ordered Mg₀.₅Zn₀.₅S [Pnma] / r²SCAN / calculated smallest direct gap 3.239 eV
Cu2AlTeSe2 [Cmc21], (100) surface, 11.8 Å film / HISS (remark: doubtful: it includes the strain energy of another functional's geometry) / surface energy 0.29 J/m²